DFT results

We ran r2SCAN meta-GGA on N interstitial at the Si core of the vacancy-type Frank partial in silicon carbide (SiC) [P6$_{3}$mc] (polytype 4H, Burgers vector b = 1/4[0001], line sense ⟨11-20⟩, fault lying in (0001), best core structure located, defects 12.3 Å apart along the core) (remark: not checked against measurements) and found that its ε(+1/0) − E$_{VBM}$,bulk at the core is 0.97 eV, its ε(0/-1) − E$_{VBM}$,bulk at the core is 1.62 eV, its charge transition level ε(+3/+1) in the bulk, relative to the VBM is 0.35 eV, its charge transition level ε(+1/0) in the bulk, relative to the VBM is 0.55 eV and its charge transition level ε(0/-1) in the bulk, relative to the VBM is 1.71 eV.

When In_P substitutional defect at a 30° Shockley partial with P core in indium(III) phosphide (InP) [F$\bar{4}$3m] (Burgers vector 1/6⟨112⟩, line along ⟨110⟩, glide plane (111), core structure: glide set, with its core atoms paired along the line, one defect per 16.7 Å of line) is calculated with HSE06 on r²SCAN geometries (remark: not checked against measurements), the charge transition level ε(-1/-2) in the bulk, relative to the VBM is 1.29 eV.

When F interstitial at the perfect screw dislocation in silicon (Si) [Fd$\bar{3}$m] (Burgers vector 1/2⟨110⟩, line along ⟨110⟩, core structure: glide set, reconstructed with a double period, one defect per 15.4 Å of line) is calculated with r2SCAN meta-GGA (remark: not checked against measurements), the ε(+1/0) − E$_{VBM}$,bulk at the core is 0.37 eV and the charge transition level ε(+1/-1) in the bulk, relative to the VBM is 0.56 eV.